Within PBEsol ΔSCF on r²SCAN+rVV10 geometries, a C atom (in C12H10Co2O6; bonded to 3 C and Co) of reacted dicobalt hexacarbonyl tert-butylacetylene (rearranged) on surface-hydroxylated m-ZrO$_2$(-111) (4.5 OH_br/nm²) (coverage 0.75 per nm²) (remark: its lab check passed, but had no case like this; other products may be lower) is found to have a core-level C 1s binding energy (from the vacuum level of the adsorbate-free surface, calibrated to one measured line) of 289.96 eV.
Within HSE06 ΔSCF on r²SCAN+rVV10 geometries, a C atom (in a molecule with no bond to the surface; bonded to 4 C; C-C 1.51 to 1.54 Å) of intact adsorbed 2,2,6,6-tetramethyl-3,5-heptanedione (enol) on hydroxylated α-Al$_2$O$_3$(0001) termination with 15.3 μ-OH/nm² (coverage 0.73 per nm²) (remark: its lab check passed, but had no case like this) is found to have a core-level C 1s binding energy (from the vacuum level of the adsorbate-free surface, calibrated to one measured line) of 290.77 eV.
Within PBEsol ΔSCF on r²SCAN+rVV10 geometries, a C atom (bonded to 3 H and C) of intact adsorbed BuPO3H2 on clean Ru(0001) (coverage 0.63 per nm²) (remark: its lab check passed, but had no case like this) is found to have a core-level C 1s binding energy (from the Fermi level, calibrated to one measured line) of 284.14 eV.
A C atom (in C9H22O4V; bonded to H, O and 2 C; one of 3 alike) of the adsorbed product of the step O-H* + VO(OiPr)3 → O-V(OH)(OiPr)3* on OH-terminated α-cristobalite SiO$_2$(101) bearing 4.9 single Si–OH groups per square nanometer (coverage 0.61 per nm²) was studied in HSE06 ΔSCF on r²SCAN+rVV10 geometries (remark: its lab check passed, but had no case like this; the product may have lower forms), where its core-level C 1s binding energy (from the vacuum level of the adsorbate-free surface, calibrated to one measured line) equals 292.07 eV.
A C atom (in C4H10Al; bonded to 3 H and C; one of 2 alike) of reacted AlEt3 (split into C4H10Al (on Hf and O) and C2H5 (on Hf)) on pristine (001) facet of m-HfO$_2$ (coverage 0.95 per nm²) was studied in r²SCAN ΔSCF on r²SCAN+rVV10 geometries (remark: its lab check passed, but had no case like this; the surface is metastable, as it has a lower form; other products may be lower), where its core-level C 1s binding energy (from the vacuum level of the adsorbate-free surface, calibrated to one measured line) equals 289.72 eV.
Within HSE06 ΔSCF on r²SCAN+rVV10 geometries, a C atom (in CH2AlCl; bonded to 2 H and Al, and to C of the surface) of reacted AlMe2Cl (split into CH2AlCl (on C), CH3 (on C) and H (on C)) on clean diamond C(100)(2×1), symmetric-dimer reconstruction (coverage 0.99 per nm²) (remark: its lab check passed, but had no case like this; other products may be lower) is found to have a core-level C 1s binding energy (from the vacuum level of the adsorbate-free surface, calibrated to one measured line) of 289.35 eV and a core-level C 1s binding-energy shift (relative to the substrate's own line) of -1.65 eV.
A C atom (in a molecule with no bond to the surface; bonded to 2 H, C and Si) of intact adsorbed (3-aminopropyl)triethoxysilane on NH$_2$/NH-terminated β-Si$_3$N$_4$(0001) with 6.0 NH$_2$ nm⁻² and 6.0 NH nm⁻² (coverage 0.67 per nm²) was studied in PBEsol ΔSCF on r²SCAN+rVV10 geometries (remark: its lab check passed, but had no case like this), where its core-level C 1s binding energy (from the vacuum level of the adsorbate-free surface, calibrated to one measured line) equals 288.85 eV.
Within r²SCAN ΔSCF on r²SCAN+rVV10 geometries, a C atom (bonded to 3 H and B, and to Ir of the surface; one of 3 alike) of intact adsorbed BMe3 on bare Ir(111) (coverage 0.98 per nm²) (remark: its lab check passed, but had no case like this; at best metastable, as a reacted form is lower) is found to have a core-level C 1s binding energy (from the Fermi level, calibrated to one measured line) of 283.64 eV.